Computed values

formula & symmetry & case & functional & result & expt. \\
\hline
PtNi$_3$ & - & (111) surface slab, ~8 Å thick, outermost Pt replaced by Fe & DFT-PBE & net magnetic moment 0.93 μB per atom & - \\
γ-SnF2 & P41212 & - & DFT-PBEsol & formation energy -2.26 eV per atom & SnF2 (monoclinic, C2/c): formation enthalpy -649 kJ/mol, or -2.24 eV/atom \\